B6P in R-3m, neutral V_{B} center (next to 5 B and 1 P), 28-atom supercell, P-rich conditions | DFT (r2SCAN) | ΔEf 4.81 eV
hcp Ag | DFT (r2SCAN) | N(E) within ~0.2 eV of EF 0.268 states/eV per atom | ⟨vF⟩ 14.26 10⁵ m/s
Al2Ga2P3As in Amm2 | DFT-PBEsol | crystal density 3.581 g/cc | average distance from each atom to its closest neighbor 2.375 Å | cell parameter a 3.899 Å | unit-cell edge length b 7.800 Å | cell parameter along the c axis 11.02 Å | avg. distance from Ga to its 4 NNs 2.386 Å
Si (111), H-passivated thin film, t = 15.7 Å | WC | theoretical energy gap 0.82 eV [expt.: bulk Si (diamond structure, Fd-3m): band gap = 1.12 eV]
monoclinic ZrO2 in P21/c, (010) surface, 10.5 Å film | DFT (LDA) | CBM depth below vacuum 1.84 eV [expt.: ZrO2 (phase not stated): electron affinity = 2.07 eV]
spinel Ge3N4, Se_{N} center, 1 in every 16 substituted | DFT (LDA) (remark: doubtful: it includes the strain energy of another functional's geometry) | substitutional energy 4.14 eV
NiSi, (001) film, about 11 Å thick, with Pd for the outermost Ni | DFT-PBE | N(E) within ~0.2 eV of EF 0.334 states/eV per atom
NiCdSn2 in P-3m1, (10-10) surface, 7.3 Å film | vdW-DF2 | theoretical energy gap 0.00 eV